Calculations on monoclinic copper(III) fluoride (CuF3) (C2/m) ((001) in-plane biaxial strain of -2.4%) with r2SCAN+SOC yield a net spin moment of 0.5 μB/atom.

Calculations on rhombohedral Cd2YSbO6 (R3) with DFT-r2SCAN yield a ρ of 6.703 g/cc, a mean nearest-neighbor separation of 2.062 Å, a lattice parameter along the a axis of 5.599 Å, a length of lattice vector c of 14.55 Å and an avg. NN distance at the Sb site (6 neighbors) of 1.997 Å.

With DFT-HSE06, we obtain for rhombohedral Mo2Si3C5 (R3m) (-1.5% strain applied along the [0001] axis) a calculated band gap of 0.0 eV.

With DFT-HSE06, we obtain for rhombohedral TiCrC2 (R3m) a cell volume per atom of 9 Å³/atom.

Calculations on Cu2CdSnSeTe3 (Cm) (-1.5% uniaxial strain along [010]) with DFT-r2SCAN yield a lattice parameter along the a axis of 8.697 Å, a unit-cell parameter b of 8.580 Å, a length of lattice vector c of 7.489 Å, a ρ of 5.955 g/cc, a mean nearest-neighbor separation of 2.539 Å and a min. Se–1NN distance of 2.425 Å.

Calculations on Ti2TaPd3Ge3 (Amm2) with r2SCAN+SOC yield a cell volume per atom of 16 Å³/atom.

Calculations on trigonal Ga2PN (P3m1) with DFT (LDA) yield an electronic DOS in a window of about ±0.2 eV centered on the Fermi energy of 0.080 states/eV per atom.

Calculations on BiSbO4 (Cm) with MACE-MPA-0 (machine-learned potential) yield a Hill shear modulus of 31.57 GPa, an isotropic Young's modulus in the Voigt–Reuss–Hill (VRH) scheme of 84.91 GPa, a Poisson's ratio (Hill) of 0.345, a polycrystalline longitudinal elastic wave velocity vl of 4.372 km/s, a transverse acoustic velocity vT in polycrystalline form of 2.128 km/s and a θD^el of 284.4 K.

Calculations on Rb4TeHI (I4mm) with DFT-HSE06 yield a cell volume per atom of 42 Å³/atom.

Calculations on Cs2K2Mg4SbP3 (I4mm) with GW (G₀W₀@r2SCAN) yield a calculated lowest direct bandgap of 2.295 eV.

With MACE-MPA-0 (machine-learned potential), we obtain for rhombohedral Ge6SiC (R3m) (uniaxial [0001] strain of +1%, laterally clamped) a lowest zone-centre optic mode frequency (negative when imaginary) of 48.67 1/cm.

With SevenNet-0 (machine-learned potential), we obtain for rhombohedral Ba3Sc4O9 (R-3m) a formation energy from the elements of -3.3 eV atom⁻¹.

Calculations on orthorhombic Rb4AuBr3 (Cmmm) with DFT-HSE06 yield a lowest zone-centre optic mode frequency (negative when imaginary) of 28.14 1/cm.

With EAM (force field), we obtain for tetragonal TaPd6Al (P4/mmm) a Hill shear modulus of 21.48 GPa, an isotropic Young's modulus in the Voigt–Reuss–Hill (VRH) scheme of 61.51 GPa, an elastic stiffness c11 of 158.3 GPa, an elastic stiffness c12 of 156.9 GPa, an elastic stiffness c13 of 139.8 GPa and an elastic stiffness c33 of 163.1 GPa.

With DFT-r2SCAN, we obtain for cubic NbRuAs (F-43m) a formation energy from the elements of -0.6 eV atom⁻¹.

With DFT-PBEsol, we obtain for La2AuGe (Fm-3m) an elastic stiffness c44 of 14.54 GPa, a Drude plasma energy ħω_p averaged over directions of 3.592 eV, an orientationally averaged ρλ figure of merit of 13.15 10⁻¹⁶ Ω m², a Poisson's ratio (Hill) of 0.409, a polycrystalline longitudinal elastic wave velocity vl of 3.140 km/s and a transverse acoustic velocity vT in polycrystalline form of 1.230 km/s.

Calculations on tetragonal BaNbAuAs2 (I-4m2) with DFT-HSE06 yield an electronic DOS in a window of about ±0.2 eV centered on the Fermi energy of 0.713 states/eV per atom.

With DFT-HSE06, we obtain for tetragonal Ba2Mn3As2O2 (I-4m2) a net spin moment of 0.6 μB/atom.

Calculations on ScAgZnSn (Pmmm) with DFT-HSE06 yield an electronic DOS in a window of about ±0.2 eV centered on the Fermi energy of 0.383 states/eV per atom, an avg. Fermi velocity vF of 7.313 10⁵ m/s, a Hill shear modulus of 40.25 GPa, an isotropic Young's modulus in the Voigt–Reuss–Hill (VRH) scheme of 103.1 GPa, a Poisson's ratio (Hill) of 0.281 and a polycrystalline longitudinal elastic wave velocity vl of 4.291 km/s.

Calculations on tetragonal Ru2IrNi2Al5 (P4mm) (+1.5% strain applied along the [100] axis) with DFT-r2SCAN yield an EPC constant λ of 0.262 and an electron mean free path at 300 K of 13.48 nm.

Calculations on trigonal Y3Sc2AlN6 (P3m1) with PET-OMat-S (machine-learned potential) yield a lowest zone-centre optic mode frequency (negative when imaginary) of 82.71 1/cm.

Calculations on NaLiCdO2 (C2/m) (+1.5% biaxial strain in the (001) plane) with MACE-MPA-0 (machine-learned potential) yield a lowest zone-centre optic mode frequency (negative when imaginary) of 54.88 1/cm.

With DFT-PBEsol, we obtain for rhombohedral LiIrO2 (R-3m) a bulk modulus of 124 GPa.

Calculations on cubic Sc4PSe3 (Pm-3m) with WC (remark: doubtful) yield an electronic DOS in a window of about ±0.2 eV centered on the Fermi energy of 0.473 states/eV per atom.

With r2SCAN+SOC, we obtain for cubic Ni3Rh (Pm-3m) an electronic DOS in a window of about ±0.2 eV centered on the Fermi energy of 1.240 states/eV per atom, a largest on-site spin moment of 0.886 μB and a magnitude of the largest atomic orbital magnetic moment of 0.067 μB.

Calculations on NbHfB2 (Amm2) with vdW-DF3-opt1 yield a formation energy from the elements of -0.8 eV atom⁻¹.

Calculations on trigonal HfSn2S3Se3 (P3m1) with HSE06+D3(BJ) yield a calculated lowest direct bandgap of 1.982 eV, a hole effective mass mh* harmonically averaged over directions of 0.338 m_e, a Hill shear modulus of 27.93 GPa, an isotropic Young's modulus in the Voigt–Reuss–Hill (VRH) scheme of 68.74 GPa, an elastic stiffness c11 of 137.0 GPa and an elastic stiffness c12 of 32.87 GPa.

Calculations on tetragonal ScRhPt2 (P4/mmm) with DFT-PBEsol yield a lowest zone-centre optic mode frequency (negative when imaginary) of 122.3 1/cm.

With DFT-HSE06, we obtain for orthorhombic Cu2MnZrO4 (Amm2) a cell volume per atom of 13 Å³/atom.

Calculations on SrMgTi2O6 (Fm-3m) with rigid-ion Morse (force field) yield a Hill shear modulus of 99.83 GPa, an isotropic Young's modulus in the Voigt–Reuss–Hill (VRH) scheme of 250.6 GPa, a max. Γ phonon freq. (computed cell) of 916.5 1/cm, a Poisson's ratio (Hill) of 0.255, a polycrystalline longitudinal elastic wave velocity vl of 8.360 km/s and a transverse acoustic velocity vT in polycrystalline form of 4.793 km/s.

With r2SCAN+SOC, we obtain for hexagonal NaCaLuH6 (P-6) (-1.5% biaxial (0001) strain at constant perpendicular cell length) a total energy per atom referenced to zero strain of 1.954 meV per atom and an average in-plane stress (σxx + σyy)/2 (tensile > 0) of -2.002 GPa.

With DFT-HSE06, we obtain for BaAlGaPo4 (I222) an electron band mass of 0.24 m_e.